DFT results

HISS gives interstitial H next to interstitial N in monoclinic HfO2 (space group P21/c) (net spin 1 μB at charge +1 and 0 μB at charge 0, in a metastable form at charge +1) (remark: one charge is never the lowest (negative U); such values missed their lab check) a vertical emission energy for radiative electron capture at charge state +1 of 2.70 eV and a vertical optical ionization energy, electron to the conduction band, initial charge state 0 of 6.32 eV.